First-principles data

With r²SCAN+rVV10, we obtain for C6H9NO6 (Cc) a m* of holes at 2° from the normal to (100) of 16 m₀, an effective hole mass along a direction tilted 2° from the c axis of 33 m₀ and a b-axis hole effective mass of 41 m₀.
With r²SCAN, we obtain for LiBaAlP₂ (C2/m, monoclinic) a b-axis hole effective mass of 0.29 m₀, a m* of holes at 11° from the normal to (001) of 1.2 m₀ and a hole effective mass at 11° from the a axis of 4.5 m₀.
Calculations on Cs₂Rb₂OI₂ (I4/mmm, tetragonal) with r²SCAN+rVV10 yield a m* of holes parallel to the (001) plane of 1.1 m₀.
Calculations on Sc₂Se₅O₁₃ (P1̄, triclinic) with r²SCAN+rVV10 yield a hole effective mass at 9° from [101] of 1.1 m₀, a hole effective mass at 9° from [11̄0] of 3.7 m₀ and a hole effective mass at 12° from [111̄] of 6.2 m₀.
With r²SCAN+U+rVV10, we obtain for Rb3TlV2Cl9 (C2/m) a m* of holes at 8° from the normal to (100) of 45 m₀.
With r²SCAN+rVV10, we obtain for Rb₂NaAlSb₂ (Ibam, orthorhombic) a hole effective mass along the c axis of 0.88 m₀, a hole effective mass along the a axis of 1.9 m₀ and a b-axis hole effective mass of 15 m₀.
Calculations on KRuCl₆ (R3̄, rhombohedral) with r²SCAN+rVV10 yield a m* of holes parallel to the (001) plane of 3.9 m₀ and a hole effective mass along the c axis of 6.5 m₀.
With r²SCAN+U+rVV10, we obtain for NaLi2MnBr6 (P1) an effective mass of holes at 20° to the ac-plane normal of 2.9 m₀, a hole effective mass at 19° from [11̄1̄] of 6.2 m₀ and a hole effective mass at 9° from the a axis of 11 m₀.
With r²SCAN+rVV10, we obtain for SbAsTe₃ (C2/m, monoclinic) a m* of holes at 11° from the normal to (001) of 0.13 m₀, a b-axis hole effective mass of 0.22 m₀ and a hole effective mass at 11° from the a axis of 0.61 m₀.
Calculations on SbNS (P21/c) with r²SCAN+rVV10 yield a hole effective mass along the c axis of 0.45 m₀, a b-axis hole effective mass of 0.56 m₀ and a mh* normal to the bc plane of 14 m₀.
Calculations on TlPbVBr6 (P312) with r²SCAN+U+rVV10 yield a m* of holes parallel to the (001) plane of 4.9 m₀ and a hole effective mass along the c axis of 2.2 m₀.
Calculations on Na₂CdUBr₈ (P2/m, monoclinic) with r²SCAN+U yield an effective hole mass along a direction tilted 14° from the c axis of 9.6 m₀, a b-axis hole effective mass of 11 m₀ and a m* of holes at 14° from the normal to (100) of 17 m₀.
With r²SCAN+rVV10, we obtain for C₁₆H₁₄N₂OS₂ (C2, monoclinic) a hole effective mass along [101̄] of 18 m₀, a b-axis hole effective mass of 45 m₀ and a m* of holes at 26° from the normal to (001) of 49 m₀.
With r²SCAN+rVV10, we obtain for C4H12Si (Pnma) a hole effective mass along the a axis of 2.9 m₀, a hole effective mass along the c axis of 10 m₀ and a b-axis hole effective mass of 11 m₀.
With r²SCAN+rVV10, we obtain for TlHgBrF₂ (P2₁/m, monoclinic) an effective hole mass along a direction tilted 12° from the c axis of 1.1 m₀, a b-axis hole effective mass of 1.9 m₀ and a m* of holes at 12° from the normal to (100) of 10 m₀.
With r²SCAN+rVV10, we obtain for KCaI₂Br (P2₁/m, monoclinic) a hole effective mass at 3° from [101̄] of 1.1 m₀, a b-axis hole effective mass of 2.8 m₀ and a hole effective mass at 5° from [101] of 5.7 m₀.